First-principles data

Task: estimate the optB88-vdW//rev-vdW-DF2 result for the reaction CH4* → CH3* + H* on Ru(0001) precovered with 5.9 I per nm² (1.02 nm² cell) (remark: not checked against measurements).
Answer: ΔE of reaction with adsorbates at infinite separation 0.36 eV

Q: What does r2SCAN+rVV10 give for the etch step *MoO2 + *Cl → MoO2Cl(g) (the Mo is an adatom, and takes Cl from the terrace) on Cl-covered Mo(110) (5.4 Cl atoms per nm² on the terrace) (cell area 1.12 nm²) (remark: not checked against measurements; the initial surface has a lower form; the open-shell product is less sure)?
A: The reaction energy to the separated products is 5.05 eV.